monoclinic tungsten trifluoride (WF3) (No. 12), biaxially strained by +1.6% in the (001) plane by rVV10 (remark: without LO-TO splitting) => highest-frequency Γ mode without LO–TO splitting 556 cm^-1
W2TiC2Si (Amm2) by MACE-MPA-0 (machine-learned potential) => frequency of the lowest Γ-point optical mode (negative values denote imaginary frequencies) 58.50 cm^-1
rhombohedral LaK2RbBr6 (No. 146), biaxially strained by -0.5% in the (0001) plane by MACE-MPA-0+D3(BJ) (machine-learned potential) => mean atomic volume 41 Å^3/atom
tetragonal Ga4N2PAs (No. 82) by PBEsol => calculated band gap Eg 0.9 eV
SrIrCuZn (R3m), -1.5% uniaxial strain along [1-100] by r²SCAN+SOC => mean atomic volume 21 Å^3/atom
Sc2GeTe (P63/mmc), +3.6% uniaxial strain along [11-20], other dimensions held by MACE-MPA-0 (machine-learned potential) => frequency of the lowest Γ-point optical mode (negative values denote imaginary frequencies) 69.55 cm^-1
Mo3Ru2Ni (P-6m2) by HSE06 => N(E) within ~0.2 eV of EF 0.577 states/eV per atom
tetragonal Al2GaP3 (No. 119) by GFN1-xTB (tight binding) => mean atomic volume 22 Å^3/atom